Within PBEsol, neutral scandium on the aluminum site in Sc4AgZn2Al (space group No. 166) (32-atom cell) is found to have a DOS near E_F (about ±0.4 eV) of 0.980 states/eV per atom.
Mg2YAg (space group No. 216) was studied in r²SCAN, where its DOS near E_F (about ±0.4 eV) equals 0.547 states/eV per atom.
Within r²SCAN, a niobium-on-molybdenum substitution in Ti2WMoC3 (space group No. 1) (1 in 4) is found to have a DOS near E_F (about ±0.4 eV) of 0.354 states/eV per atom.
Within r²SCAN, neutral aluminum on the tungsten site in W2Al5 (space group No. 127) (42-atom cell) is found to have a DOS near E_F (about ±0.4 eV) of 0.348 states/eV per atom.
Within HSE06+D3(BJ), an antimony-on-tellurium substitution in Mo2ReS5Te (space group No. 8) (1 in 4) is found to have a DOS near E_F (about ±0.4 eV) of 0.150 states/eV per atom.
Within PBEsol, a thallium-on-indium substitution in Mg4Ag3In (space group No. 123) (1 in 4) is found to have a DOS near E_F (about ±0.4 eV) of 0.273 states/eV per atom.
A bismuth-on-yttrium substitution (8-fold site) in Y5Ge3 (space group No. 193) (1 in 20) was studied in HSE06, where its DOS near E_F (about ±0.4 eV) equals 0.430 states/eV per atom.
Within r²SCAN, Fe14ZnGe (space group Cmmm) is found to have a DOS near E_F (about ±0.4 eV) of 0.603 states/eV per atom, a spin polarisation of the electronic states near the Fermi level of -45.44 % and a max. atomic spin moment m_s of 2.836 Bohr magnetons.
Within r²SCAN, a neutral magnesium-site vacancy (next to 12 Cu, 1 In and 3 Mg) in Mg3Cu8In (space group No. 8) (36-atom cell) is found to have a DOS near E_F (about ±0.4 eV) of 0.364 states/eV per atom.
Within r²SCAN, Y2Sc4P2As3Sb (space group Cm) is found to have a DOS near E_F (about ±0.4 eV) of 0.118 states/eV per atom, a VRH shear modulus G of 55.27 GPa, a modulus of elasticity (Hill average) of 136.3 GPa, a formation energy referenced to the C2/m phases of Sc6P2As3Sb and Y6P2As3Sb of 29.08 meV atom⁻¹, a Voigt-Reuss-Hill Poisson ratio ν_VRH of 0.233 and a polycrystalline P-wave velocity of 5.763 km/s.
Within mBEEF, TiWMo4Cr2C8 (space group No. 42) is found to have a DOS near E_F (about ±0.4 eV) of 0.446 states/eV per atom.
Within HSE06, a vanadium-on-iridium substitution (site 2 of 2) in TaIr (space group No. 51) (8.33% V) is found to have a DOS near E_F (about ±0.4 eV) of 0.521 states/eV per atom.
An antimony-on-germanium substitution in Zr4Co7Ge6 (space group No. 229) (1 in 12) was studied in MS0, where its DOS near E_F (about ±0.4 eV) equals 0.591 states/eV per atom.
A neutral cobalt-site vacancy (next to 8 Co, 2 Ta and 2 Ti) in Ti2TaNbCo12 (space group No. 123) (32-atom cell) was studied in PBEsol, where its DOS near E_F (about ±0.4 eV) equals 1.287 states/eV per atom, its spin polarisation of the electronic states near the Fermi level equals -11.53 %, its total spin moment per cell equals 4.515 Bohr magnetons and its max. atomic spin moment m_s equals 0.598 Bohr magnetons.
CaPdRhGe2 (space group I-4m2) was studied in mBEEF, where its DOS near E_F (about ±0.4 eV) equals 0.500 states/eV per atom.
A platinum-on-nickel substitution (4-fold site) in Y2IrNi3Ga4 (space group No. 21) (1 in 9) was studied in r²SCAN, where its DOS near E_F (about ±0.4 eV) equals 0.565 states/eV per atom.
A tantalum-on-titanium substitution in TiW6 (space group No. 166) (1 in 4) was studied in r2SCAN+SOC, where its DOS near E_F (about ±0.4 eV) equals 0.407 states/eV per atom.
Within BEEF-vdW, Hf7TiIr4 (space group No. 8) (far pair) is found to have a DOS near E_F (about ±0.4 eV) of 0.718 states/eV per atom.
Within optB88-vdW, Zn7Al (space group No. 12) is found to have a DOS near E_F (about ±0.4 eV) of 0.324 states/eV per atom.
Cu3Au-type MnPt3 was studied in r²SCAN, where its DOS near E_F (about ±0.4 eV) equals 0.656 states/eV per atom, its spin polarisation of the electronic states near the Fermi level equals 19.15 % and its max. atomic spin moment m_s equals 4.006 Bohr magnetons. Measurements on it find an ordered moment of 3.6 μB (Cu3Au type, for Mn, 77 K, atomically ordered).
Within HISS, Ge3Si2C (space group P3m1) is found to have a DOS near E_F (about ±0.4 eV) of 0.036 states/eV per atom.
A sheet of Ge9S9AsSe8 (close pair) was studied in r²SCAN, where its DOS near E_F (about ±0.4 eV) equals 0.013 states/eV per atom.
Pt3S2Se2Te2 (space group No. 156) was studied in rev-vdW-DF2, where its DOS near E_F (about ±0.4 eV) equals 0.332 states/eV per atom.
Within HSE06, a neutral W vacancy in WRh2Co (space group Ama2) (32-atom cell) is found to have a DOS near E_F (about ±0.4 eV) of 0.349 states/eV per atom, a spin polarisation of the electronic states near the Fermi level of -10.14 %, a total spin moment per cell of 13.4 Bohr magnetons and a max. atomic spin moment m_s of 2.139 Bohr magnetons.